{"formula": "Se4 Sn1 Zr1", "sg": "Imm2", "xc": "r2SCAN + spin-orbit coupling", "spin splitting of the valence band [meV]": 59, "spin splitting Δ_CB [meV]": 20}
{"formula": "C3H8ClNO4", "sg": "P2_1/c", "xc": "r2SCAN + spin-orbit coupling", "spin splitting of the valence band [meV]": 0.00, "k-linear spin-splitting coefficient of the valence band [eV Å]": 0.00, "spin splitting Δ_CB [meV]": 0.00, "linear spin-splitting coefficient of the conduction band [eV Å]": 0.00}
{"formula": "Sr5(PO4)3Br", "sg": "P63/m", "xc": "r2SCAN + spin-orbit coupling", "spin splitting of the valence band [meV]": 0.00, "k-linear spin-splitting coefficient of the valence band [eV Å]": 0.00, "spin splitting Δ_CB [meV]": 0.00, "linear spin-splitting coefficient of the conduction band [eV Å]": 0.00}
{"formula": "Lu1 Mo2 Na1 O8", "sg": "I-4", "xc": "r2SCAN + spin-orbit coupling", "spin splitting of the valence band [meV]": 0.00, "spin splitting Δ_CB [meV]": 0.00}